1. massicot (lead(II) oxide): HSE calculated band gap 2.96 eV; vs experimental value: band gap = 2.7 eV (orthorhombic, indirect)
2. BaSiSe<sub>3</sub> [C2/m, No. 12]: r2SCAN+rVV10 modulus of rigidity (G) 14 GPa, Young's modulus 37 GPa
3. Al<sub>2</sub>FeMn [Pmmm, No. 47], (001) surface plane: r²SCAN surface formation energy 1.99 J m⁻²
4. Ca<sub>7</sub>MnZr<sub>8</sub>B<sub>16</sub>O<sub>48</sub> [R-3, No. 148]: r²SCAN (remark: the magnetic order is undecided) magnetic moment 0.06 Bohr magnetons per atom
5. L12 Al<sub>3</sub>Lu [Pm-3m, No. 221], (221) surface plane: r²SCAN work function φ 3.93 eV
6. ordered MgTe<sub>0.75</sub>Se<sub>0.25</sub> [Pm-3m, No. 221]: r²SCAN incompressibility 53 GPa
7. Na<sub>4</sub>P<sub>2</sub>Se<sub>6</sub> [Cmce, No. 64]: r2SCAN+rVV10 E<sub>form</sub> -0.84 eV atom⁻¹
8. Ba<sub>24</sub>Bi<sub>15</sub>O<sub>64</sub>N [R3m, No. 160]: r²SCAN calculated band gap 0.95 eV